Simulation summary

With r²SCAN+rVV10, we obtain for TMI on a clean Ni(111) surface (coverage 1.20 per nm², intact) (remark: at best metastable, as a reacted form is lower in r2SCAN+rVV10) a min. d(H–Ni), adsorbate H to surface Ni of 2.02 angstrom, a largest In-C bond length change upon adsorption of 0.024 angstrom and a largest C-H bond length change upon adsorption of 0.017 angstrom.